Computed values

Co4AsSb3 [Pmm2] was studied in HSE06, where its density of states N(E) averaged over approximately EF ± 0.4 eV equals 0.459 states/eV per atom.
CuClI [P-1] was studied in r²SCAN, where its density of states N(E) averaged over approximately EF ± 0.2 eV equals 0.565 states/eV per atom.
Neutral v_Sn in Ni9Sn2Sb [I4/mmm] (48-site supercell) was studied in r²SCAN, where its average nearest-neighbor outward relaxation at the defect site equals -0.118 Å and its maximum displacement of a host atom from its unrelaxed position equals 0.145 Å.
a Cs2TiBr5I(100) slab [I4mm] (film thickness 11.5 Å) was studied in PBEsol, where its ionization potential (IP) equals 6.02 eV.
Fe3In [P63/mmc] was studied in r²SCAN, where its net magnetization equals 1.96 Bohr magnetons per atom.
a Sc5Al3(110) slab [P4/mmm] (film thickness 4.4 Å) was studied in r²SCAN, where its E_surf equals 1.30 J m⁻².
InGaSSe2 [R3m] was studied in PBEsol+D3(BJ), where its me* equals 0.10 m₀.
Within PBEsol+SOC, a MnRu2As(110) slab [Fm-3m] (film thickness 4.2 Å) is found to have a work function of 4.56 eV.
Within PBEsol, Re_Zn in wurtzite zinc(II) sulfide [P63mc] (1 in every 24 substituted) is found to have a substitution energy of 5.01 eV.
Within HSE06+D3(BJ), Te_Se (site 1 of 3) in Nb2Mo2S5Se3 [P1] (1 in every 6 substituted) (remark: doubtful: the cell isn't fully relaxed) is found to have a substitution energy of 0.59 eV.
Within WC, Nb_Sc (site 1 of 3) in Sc7P3 [P63mc] (1 in every 28 substituted) (remark: doubtful: it includes the strain energy of another functional's geometry) is found to have a substitution energy of 0.19 eV.
A neutral La vacancy in LaYZnAl [F-43m] (32-atom cell, from the pure elements) was studied in BLYP (remark: doubtful: it includes the strain energy of another functional's geometry), where its E_f equals 1.23 eV.